Calculated properties

| Crystal | Symmetry | Method | Result |
|---|---|---|---|
| Rb2K3TlBr6 | C2/m | r2SCAN+rVV10 | electron effective mass along [010] 0.40 m0; effective mass of electrons at an angle of 2° to the crystallographic c axis 0.86 m0; effective mass of electrons at an angle of 2° to the normal of the (100) plane 7.8 m0 |
| MnRh2 | Pnma | DFT (r2SCAN) | 3d-projected local density of states at the Fermi level per eV per manganese atom 0.45; 4d-projected local density of states at the Fermi level per eV per rhodium atom 1.11 |
| Sr3V(BO3)3 | R-3 | r2SCAN+U | ρ_calc 4.32 g/cm^3 |
| MgNiCoO4 | Imma | hybrid DFT (HSE06) | calculated bandgap 1.4 eV |
| SrCoAs2O7 | P21/c | r2SCAN+U | elastic modulus c46 -8.3 GPa |
| La4BiNTe | Cmcm | r2SCAN+rVV10 | 5d orbital population per La atom (occupied states) 2.0; normalized first moment of the occupied La 5d projected density of states about E_F -2.11 eV; 4f orbital population per La atom (occupied states) 0.2; normalized first moment of the occupied La 4f projected density of states about E_F -2.06 eV; 6s orbital population per Bi atom (occupied states) 1.6; normalized first moment of the occupied Bi 6s projected density of states about E_F -10.94 eV |
| La3Au4Zn4 | Immm | DFT (r2SCAN) | mean atomic volume 22 Å3/atom |
| BaAu8Bi3 | P3m1 | DFT (r2SCAN) | reflectance (λ = 450 nm) 58 %; reflectance (λ = 550 nm) 60 %; reflectance (λ = 633 nm) 62 %; reflectance (λ = 650 nm) 63 % |
| K2Fe2CrSe4 | C2/m | DFT (r2SCAN) | heat of formation -0.9 eV atom⁻¹ |
| Li3Pm2YS6 | C2/m | r2SCAN shifted to the HSE06 gap | n_∞ 2.33; optical dielectric constant 5.45; n(589 nm) 2.46; zero-frequency electronic birefringence Δn(0) 0.096; optical anisotropy Δn (589 nm) 0.116; Abbe value 14 |
| Ba8P5H | I-4 | r2SCAN+rVV10 | Bader volume averaged over Ba sites 29.4 Å³; Bader volume averaged over P sites 39.5 Å³; Bader volume averaged over H sites 22.2 Å³ |
| CaSn2O4 | Imma | DFT (r2SCAN) | rigidity modulus 19.1 GPa; Young's modulus of elasticity 52.9 GPa; Poisson's coefficient ν 0.39; ρ_calc 5.27 g/cm^3; bulk modulus of elasticity 74.7 GPa; universal anisotropy 22 |
| Ti2Co2Ir2ZnGa | P-4m2 | DFT (r2SCAN) | Co-site μ_spin magnitude (incl. SOC) 1.32 Bohr magnetons |
| copper cobaltite | Cm | r2SCAN+U | heat of formation -1.1 eV atom⁻¹ |
| Ba4CaTa3O12 | Im-3m | DFT (r2SCAN) | 5d-projected local density of states at the Fermi level per eV per barium atom 0.075; 3d-projected local density of states at the Fermi level per eV per calcium atom 0.19; 5d-projected local density of states at the Fermi level per eV per tantalum atom 1.36; 2p-projected local density of states at the Fermi level per eV per oxygen atom 0.064 |
| Y2Pt4GaAl | P-3m1 | DFT (r2SCAN) | mean atoms-in-molecules (AIM) charge on Y 1.83 e; mean atoms-in-molecules (AIM) charge on Pt -1.53 e; mean atoms-in-molecules (AIM) charge on Ga 0.58 e; mean atoms-in-molecules (AIM) charge on Al 1.88 e |
| Tl2RuCl4F2 | C2/m | r2SCAN+rVV10 | Néel temperature 10 K; mean-field critical temperature 15 K; θ_CW -18 K; spin-wave bandwidth 4.4 meV; highest magnon speed 3.0 km s⁻¹; smallest spin wave velocity 1.2 km s⁻¹ |
| Sc2PtAu | P4/mmm | DFT (r2SCAN) | C_abs/V of a small sphere in water (400–700 nm) 30 μm²/μm³; C_abs/V of a small sphere in water (700–1350 nm) 6.3 μm²/μm³ |
| Pd2AgAu5 | Pbam | DFT (r2SCAN) | C_abs/V of a small sphere in water (400–700 nm) 20 μm²/μm³; C_abs/V of a small sphere in water (700–1350 nm) 5.5 μm²/μm³ |
| InPaI6 | C2/m | r2SCAN+rVV10 | density of states effective mass for electrons 30 m0; effective conduction band density of states (300 K) 4.1e+21 per cm³; energy separation to the next conduction band 0.08 eV; effective mass of holes 0.82 m0; in-plane hole effective mass m*_h,∥ 0.57 m0; hole DOS mass m_dh 1.9 m0 |
| YVS4 | P-1 | r2SCAN+rVV10 shifted to the HSE06 gap | n(589 nm) at 24° from c 2.72; index of refraction at 589 nm along a principal axis tilted 27° from b 2.90; n(589 nm) at 9° from the a axis 3.12 |
| Cs3Bi(AsO4)2 | P-3m1 | DFT (r2SCAN) | calculated SOC-corrected minimum direct gap 3.07 eV |
| RbSrCrF6 | Imma | r2SCAN+U | energy separation to the next valence band of the same spin 0.00 eV; absolute energy difference between the majority- and minority-spin VBMs 1.87 eV |
| LiURuO6 | P-31c | r2SCAN shifted to the HSE06 gap | n_o(589 nm) 2.98; n_c(589 nm) 3.36 |